Computed values

| compound | symmetry | system | theory | remark | result |
|---|---|---|---|---|---|
| free-standing Hf₀.₅Zr₀.₅O₂ slab (parent phase: monoclinic P21/c, orientation: (101), cation layers: 8) | - | Hf and Zr alternating from plane to plane, clean and uncapped | HSE06 on r2SCAN+rVV10 geometries | this method missed its lab check; the k-mesh can miss a band edge | ionisation energy (from the bulk band edge, mean of both faces) 6.88 eV |
| FeSi-type ruthenium monosilicide | P2₁3 | arsenic on the silicon site (As_{Si}) | r2SCAN | - | Bader charge of the As atom (defect charge +1) -0.01 e |
| N_O in amorphous Ga-Zn oxide (Ga:Zn = 1:5) | - | at an O site with original bond lengths of 1.80 and 1.82 Å (Ga–O) and 1.96 Å (Zn–O), E_F at the CBM, relative to ½N₂ and ½O₂ | HISS | a learned potential made the glass; not checked against measurements, and a related check on crystals missed; a single hole may be bound too weakly; one site in one model | formation energy (charge 0) 4.70 eV |
| single oxygen vacancy near the interface between (100)-oriented orthorhombic Hf₀.₅Zr₀.₅O₂ and the amorphous SiO₂ beneath it | - | d = 0.6 Å from interface 1 into a-SiO₂, first shell 1 Hf / 1 Si | HSE06 | one site in one model; includes a wider rearrangement of the stack; not converged with the cell's size; this method missed its lab check | effective correlation energy U (charge +1) -2.83 eV |